La2Y3Sn4 (space group P21/c) was studied in r²SCAN, where its number of electrons in occupied 5d states per La atom equals 2.0, its normalized first moment of the occupied La 5d projected density of states about E_F equals -1.74 eV, its number of electrons in occupied 4f states per La atom equals 0.1, its normalized first moment of the occupied La 4f projected density of states about E_F equals -1.15 eV, its number of electrons in occupied 4d states per Y atom equals 2.0 and its normalized first moment of the occupied Y 4d projected density of states about E_F equals -1.78 eV.